At the LDA (VWN) level, NiAl2 (Fm-3m) shows a DOS near E_F (about ±0.2 eV) of 0.434 states/eV per atom and a mean Fermi velocity ⟨v_F⟩ of 8.922 10⁵ m/s.
At the DFT-PBEsol level, Fr2NaAlF6 (Fm-3m) shows an incompressibility of 41 GPa.